rev-vdW-DF2 gives ordered GeS0.5Se0.25Te0.25 (space group Pm, no. 6) (44% unlike-species pairs, Pm ordering) a relative energy vs. the Pm ordering with 22% heteroatomic pairs of 5.091 meV/atom.

PBE gives ordered GeS0.25Se0.5Te0.25 (space group Pm, no. 6) (44% unlike-species pairs, Pm ordering) (remark: doubtful: it includes the strain energy of another functional's geometry) a relative energy vs. the Pm ordering with 22% heteroatomic pairs of 2.115 meV/atom.

LDA gives Hf1 O8 Si2 Sn1 (space group P2/m, no. 10) (67% unlike-species pairs, Pm ordering) (remark: doubtful: it includes the strain energy of another functional's geometry) a relative energy vs. the Pm ordering with 22% heteroatomic pairs of 1.147 meV/atom.